DFT results

An O atom (bonded to 1 In, 1 Ga and 1 Zn; 2.88 Å from the defect) at interstitial H (charge -1; as H on metal; nearest metals Ga at 1.6 Å, Zn at 1.8 Å, Ga at 2.9 Å, In at 3.0 Å and Ga at 3.2 Å) in InGaZnO₄ (amorphous) was studied in HSE06 on r²SCAN geometries (remark: such values missed their lab check; a learned potential made the glass; usually not the lowest form at this charge; the sign means little, as η is near 1), where its ¹⁷O QCC (C_Q) equals -3.93 MHz.

Within r2SCAN, an O atom (bonded to 3 In and 1 Zn at 1.98 to 2.24 Å) in a-In–Ga–Zn–O with cation ratio In:Ga:Zn = 2:2:1 (quenched sample no. 1, free of defects) (remark: such values missed their lab check; a learned potential made the glass; the sign means little, as η is near 1) is found to have a ¹⁷O QCC (C_Q) of -1.57 MHz and an asymmetry η_Q of the quadrupole coupling tensor of 0.92.